{"compound": "Ti2Tc3Mn", "space_group": "Cmcm", "method": "DFT-PBE", "unit cell dimension a [Å]": 5.090, "lattice parameter b [Å]": 8.777, "length of lattice vector c [Å]": 8.150}
{"compound": "SnPt2SSe5", "system": "sheet, +0.5% uniaxial strain in its plane, at right angles to a shortest lattice vector", "method": "DFT-PBE", "remark": "doubtful: the k-points may have missed a band edge, or a crossing of bands", "electron affinity (EA) [eV]": 4.6}